Formula; Space group; System; Method; Remark; Result; measured
Ru(0001)-(2×2) with 0.25 ML of O in hcp sites; -; C atom (bonded to 3 H and C) of intact adsorbed BuOH, coverage 0.99 per nm²; r²SCAN ΔSCF on r²SCAN+rVV10 geometries; not checked against measurements; initial-state part of the C 1s shift (relative to C bonded to 3 H and C in gaseous BuOH, after adding the adsorbate-free surface's work function) 0.82 eV; -
[TeOF6]2- (solvent: water); -; pentagonal bipyramidal, singlet; ωB97M-V/SMD//B3LYP-D4 with no outer waters; -; "intrinsic atomic orbital charge on Te 2.95 e; mean intrinsic atomic orbital charge per F ligand -0.64 e; intrinsic atomic orbital charge on the oxo ligand -1.08 e"; -
the gas-phase dissociation NiCl2(NHMe2) → NiCl2 + HNMe2; -; -; PBE0-D3(BJ)//ωB97X-D3(BJ); not checked against measurements; bond dissociation energy at 0 K 1.42 eV; -
baddeleyite-type HfO2; -; Sc dopant on a Hf site, charge 0, spin 1/2, about C1 symmetry, nucleus: O with 2 Hf at 2.14 to 2.23 Å and 1 Sc at 2.19 Å, with the most spin; DD-PBE0 on HSE06 geometries; a lower, rearranged state exists; "isotropic ¹⁷O hyperfine coupling a -42.0 MHz; axial ¹⁷O hyperfine coupling b (A∥ = a + 2b) -119 MHz; quadrupole coupling eQVzz/h of ¹⁷O -14.1 MHz; net spin on the atom (in its Voronoi cell) 0.804 electrons"; -
Ge-doped tetragonal ZrO2 (P42/nmc) with 6.25% of the cation sites substituted; -; clamped to the polar phase's (111) plane at 0% biaxial strain, in its own lowest orientation, one quasi-random Zr30Ge2O64 cell; r2SCAN meta-GGA; the same calculation in r2SCAN+rVV10 missed its lab check; "mean static permittivity (at fixed strain) 43.6; static permittivity normal to the film (at fixed strain, with its fourfold axis at about 55° to the film's normal) 44.3; lowest principal static permittivity (at fixed strain) 18.9; middle principal static permittivity (at fixed strain) 54.1; highest principal static permittivity (at fixed strain) 57.9"; -
RuSi; Pm-3m; Si vacancy; r2SCAN meta-GGA; not checked against measurements; "migration volume 6.7 Å³; Vineyard attempt frequency 0.98 THz; magnitude of the saddle's imaginary frequency 5.4 THz"; -
Sn substituting for one Pd atom in the first layer of the Pd(100) surface; -; -; rev-vdW-DF2; this method missed its lab check on pure metals; "substitution energy (Sn taken from solid α-Sn, Pd returned to solid Pd) -2.60 eV; segregation energy (from the like site 3.9 Å deep, negative if this site is favored) -0.36 eV"; -
CH3NCH(ads) → CH3N(ads) + CH(ads) on CoSi2(111) with Si termination; -; -; harmonic transition-state theory on r²SCAN+rVV10//rev-vdW-DF2; the same calculation in rev-vdW-DF2 missed its lab check on barriers; "log10 of the forward rate constant in s⁻¹ (200 °C) -3.5; log10 of the forward rate constant in s⁻¹ (300 °C) -0.7; log10 of the forward rate constant in s⁻¹ (400 °C) 1.3; log10 of the backward rate constant in s⁻¹ (300 °C, per site at unit coverages) 8.0"; -
amorphous In-Ga-Zn oxide (In:Ga:Zn = 1:2:1); -; O atom (neighbours Ga at 1.84 Å (which has 4 O), Zn at 1.95 Å (4 O), Ga at 1.98 Å (5 O)), defect-free, quenched sample 4, 1 eV broadening, energy scale calibrated to ZnO's measured peak; r²SCAN with a full core hole; "not checked against measurements; a learned potential made the glass"; "peak cross-section of the O K-edge absorption (1st of 4 peaks) 1.40 Mb; peak cross-section of the O K-edge absorption (2nd of 4 peaks) 0.59 Mb; peak cross-section of the O K-edge absorption (3rd of 4 peaks) 0.63 Mb; peak cross-section of the O K-edge absorption (4th of 4 peaks) 0.39 Mb"; -
gas-phase ion-pair formation e⁻ + CF3CF2CHF2 → n-C3F7⁺ + H⁻ + e⁻; -; parent molecule: 1,1,1,2,2,3,3-heptafluoropropane; ωB97M-V//ωB97X-D3(BJ); not checked against measurements; thermochemical threshold energy at 0 K 12.61 eV; -
aqueous cleavage of the Ga-O bond of [Ga(OH)3-OSi(OH)3]⁻ (a cluster model of a silicate of Ga) by HF with H3O⁺; -; 3 further explicit waters, etchant at 1 mol/L, its parts already together, a path on which the metal first binds the new group; ωB97M-V/SMD//B3LYP-D4; "this method missed its lab check; includes the metal's uptake of water; the metal may hold too few waters; forms with a further bridge, which can be much lower, were left out"; electronic energy of the product complex relative to the separated reactants -129.6 kJ/mol; -
overall reaction Mo(C6H6)2 (g) + 2SiCl4 (g) + 4H2 (g) → MoSi2 (s) + 2C6H6 (g) + 8HCl (g); -; -; rev-vdW-DF2; this method missed its lab check, putting depositions too far uphill; "electronic reaction energy 3.00 eV; reaction free energy with each gas at 1 bar (200 °C) 0.69 eV; reaction free energy with each gas at 1 bar (300 °C) 0.21 eV; reaction free energy with each gas at 1 bar (400 °C) -0.27 eV"; -
AlN; P63mc; inclusion of four cubically stacked layers on (0001), both faces together; PBEsol on r²SCAN geometries; -; step in an electron's potential energy across the fault (going towards the cation face) -1.09 eV; -
TiN(001)–monoclinic HfO2(010)–TiN(001) sandwich structure; -; "added Y atom (bonded to 7 O at 2.10 to 2.67 Å and 1 N at 2.87 Å; 2.8 Å into the monoclinic HfO2(010) from the electrode's outer plane) at Y on Hf's site (2.8 Å into the monoclinic HfO2(010) from the electrode's outer plane) in a stack"; PBEsol ΔSCF on r²SCAN geometries; "atoms' shifts narrowly missed their lab check; one small model of the interface; the stack has a lower, rebuilt form; the oxide's binding energies are probably too high"; difference of the Y 3d binding energy from that of gaseous YF3 (the solid's counted from the Fermi level, and the gas's from the vacuum level) -8.29 eV; -
decomposition of surface-bound MoO2I2 to surface-bound MoO2I and iodine adatom on Mo(321); -; -; harmonic transition-state theory on rev-vdW-DF2; "this method missed its lab check on barriers; it probably has a faster way to split"; "log10 of the forward rate constant in s⁻¹ (200 °C) 10.7; log10 of the forward rate constant in s⁻¹ (300 °C) 11.1; log10 of the forward rate constant in s⁻¹ (400 °C) 11.3; log10 of the backward rate constant in s⁻¹ (300 °C, per site at unit coverages) 9.5; log10 of the reaction probability per collision from the gas (300 °C) 0.0"; -
the gas-phase reaction SnHEt3 → SnEt3 + H; -; -; ωB97M-V//PBE0-D3(BJ); -; "bond dissociation enthalpy at 298 K 316.8 kJ/mol; Gibbs energy of reaction at 298 K and 1 bar 284 kJ/mol; Gibbs energy of reaction at 500 K and 1 bar 262 kJ/mol; Gibbs energy of reaction at 700 K and 1 bar 238 kJ/mol"; -
NbC; Fm-3m, cubic; slip by 1/2[1-10] on the (111) plane; r2SCAN meta-GGA; not checked against measurements; "unstable stacking fault energy (relaxed only along the normal) 2500 mJ/m²; fraction of the slip at the energy's maximum (relaxed only along the normal) 0.5; greatest restoring stress (relaxed only along the normal) 31.74 GPa"; -
polar orthorhombic HfO2 (space group Pca2_1) with 12.5% of the cations replaced by Ga and 12.5% by Nb; -; stress-free, one quasi-random Hf24Ga4Nb4O64 cell, single domain, axis 1 the long one and 3 along the polarization as counted from fluorite; r²SCAN+rVV10; "not checked against measurements; functionals disagree widely"; piezoelectric constant d33,f of a clamped film (along c) -4.87 pm/V; -
GaAs; -; Si dopant on a Ga site; r²SCAN with HSE06 band edges + a hydrogenic model with r²SCAN's band mass; "spin-orbit coupling matters here, and is left out; not converged with the cell's size; this method missed its lab check"; "transition level above valence band (+1/0) 1.35 eV; transition level below conduction band (+1/0) 0.01 eV"; GaAs (F-43m): defect level below the conduction band = 0.006 eV (for Si, simple donor), defect level below the conduction band = 6 meV, or 0.006 eV (for Si, donor)
reaction Ti(NH3)CpCl3* → Ti(NH3)CpCl2* + Cl* on N/Ti-terminated TiN(100); -; -; harmonic transition-state theory on RPBE//rev-vdW-DF2; -; "log10 of the forward rate constant in s⁻¹ (200 °C) 8.0; log10 of the forward rate constant in s⁻¹ (300 °C) 9.0; log10 of the forward rate constant in s⁻¹ (400 °C) 9.7; log10 of the backward rate constant in s⁻¹ (300 °C, per site at unit coverages) 13.1"; -
a-SiO2 slab with 4.1 surface OH per nm²; -; "methoxo(methyl)bis(methylcyclopentadienyl)hafnium adsorbed on a full inhibitor layer of trimethoxy(propyl)silane (bound by Si(nPr)(OMe)3 + H* → SiC5H13O2* + CH4O; 2.8 per nm²), 1.45 nm² cell"; transition-state theory on ωB97M-V//r²SCAN+rVV10; "not checked against measurements; one patch of a glass that a learned potential made; the slab has a lower form; with estimated vibrations"; "log10 of the rate constant of molecular desorption in s⁻¹ (150 °C) 10.3; log10 of the rate constant of molecular desorption in s⁻¹ (250 °C) 12.0; log10 of the rate constant of molecular desorption in s⁻¹ (350 °C) 13.0"; -
Si; -; Pt–H defect pair (Pt_Si–H_i), charge -1; r2SCAN meta-GGA; "such values missed their lab check; the ground state's spin is unsure; one k-point can split like atoms by about 0.3 eV; the frozen core may make Si's shifts 10 to 20% too large"; "initial-state Si 2p binding-energy shift from the perfect crystal (one atom 2.2 Å from the defect's centre) -0.72 eV; initial-state Si 2p binding-energy shift from the perfect crystal (mean over 2 atoms 2.3 Å from the defect's centre) -0.11 eV; initial-state Si 2p binding-energy shift from the perfect crystal (one atom 3.1 Å from the defect's centre) -0.44 eV; initial-state Si 2p binding-energy shift from the perfect crystal (one atom 3.2 Å from the defect's centre, the lower in value of 2 sorts there) -0.72 eV; initial-state Si 2p binding-energy shift from the perfect crystal (mean over 2 atoms 3.2 Å from the defect's centre, the higher in value of 2 sorts there) -0.34 eV; initial-state Si 2p binding-energy shift from the perfect crystal (mean over 2 atoms 3.6 Å from the defect's centre) -0.24 eV"; -
F atom transfer from adsorbed SiHF to the Si-terminated NbSi2(10-12) surface, leaving SiH*; -; -; r²SCAN+rVV10//rev-vdW-DF2; "the same calculation in rev-vdW-DF2 missed its lab check; the surface itself rearranges"; activation barrier from the adsorbed reactant 0.76 eV; -
TaSi2; P6_222, hexagonal; Cl dopant on a Si site; r²SCAN + defect scattering theory; not checked against measurements; "residual resistivity in the dilute limit (averaged over directions) 45.9 μΩ cm per at.%; residual resistivity in the dilute limit (along a) 48.6 μΩ cm per at.%; residual resistivity in the dilute limit (along c) 40.4 μΩ cm per at.%"; -
added Cu atom in a-Zn2SiO4; -; charge +1, Fermi level at mid-gap, mean over cells' lowest sites; DD-PBE0 on r²SCAN geometries; "not checked against measurements; a learned potential made the glass"; solution energy (against a free Cu atom) -3.18 eV; -
non-crystalline In–Ga–Zn oxide with [In]:[Ga]:[Zn] = 1:3:2; -; "O atom (bonded to 2 Ga and 1 Zn; 3.96 Å from the defect) at an O vacancy (charge +2; the missing O was bonded to 1 In, 1 Ga and 2 Zn; nearest metals In at 2.4 Å, Zn at 2.5 Å, Zn at 2.8 Å, Ga at 3.0 Å and Ga at 3.3 Å)"; r2SCAN meta-GGA; "such values missed their lab check; a learned potential made the glass"; "quadrupole coupling C_Q of ¹⁷O 5.96 MHz; field-gradient asymmetry η 0.54"; -
one He atom on free-standing pristine monolayer 1H-WS2; -; -; r²SCAN+rVV10; r2SCAN+rVV10 missed its lab check on the few such cases measured; "energy relative to the free gas (at the transition state for passing through) 5.90 eV; adsorption energy (in its physisorption well, negative if bound) -0.011 eV; energy relative to the free gas (in its well within the opening) 5.80 eV; barrier to pass through the sheet from its physisorption well 5.91 eV; barrier from its well within the opening to the highest point of its way through 0.098 eV"; -
single gas-phase pair of neutral Si and Ar atoms; -; lowest electronic state found, spin-unrestricted; scalar-relativistic r²SCAN; -; "expectation value of S² (0.15 Å apart) 0.00; expectation value of S² (0.2 Å apart) 0.00; expectation value of S² (0.25 Å apart) 0.00; expectation value of S² (0.3 Å apart) 0.00; expectation value of S² (0.35 Å apart) 0.00; expectation value of S² (0.4 Å apart) 2.00"; -
bcc W grain boundary (symmetric tilt, Σ19, GB plane (532), rotation axis [-111]); -; -; r2SCAN meta-GGA; not checked against measurements; work of separation 5.32 J/m²; -
one Ir atom on free-standing monolayer 1H-WSe2 with a vacancy of one W and all its six Se neighbours; -; -; r²SCAN+rVV10; "this method missed its lab check; the empty opening is metastable"; "binding energy (at its deepest site, against the free atom, positive if bound) 8.28 eV; energy relative to bulk Ir (at its deepest site) -0.69 eV; energy relative to an adatom on the pristine sheet (at its deepest site) -5.72 eV"; -
hydroxylated m-ZrO2(-111) with 4.5 bridging OH/nm²; -; "reaction O-H* + MoCl5 → O-MoCl4* + HCl at a full inhibitor layer of aniline (bound by aniline + OH* → C6H6N* + H2O; 2.3 per nm²), less one molecule per cell,, 1.33 nm² cell, gas at 10 Pa"; transition-state theory on optB88-vdW//r²SCAN+rVV10; "not checked against measurements; with estimated vibrations"; "Arrhenius activation energy of desorption of the gaseous product (400 °C) 0.42 eV; log10 of the rate constant of desorption of the gaseous product in s⁻¹ (400 °C) 12.3"; -
reaction Ti(CH3CH(CH3)O)3* → Ti(CH3CH(CH3)O)2* + CH3CH(CH3)O* on Al-terminated γ-TiAl(110); -; -; r²SCAN+rVV10//rev-vdW-DF2; "this method puts whole depositions too far uphill; the energy of spin polarization is rev-vdW-DF2's; the slab's lower magnetic state isn't used"; reaction energy (each species adsorbed separately) 0.53 eV; -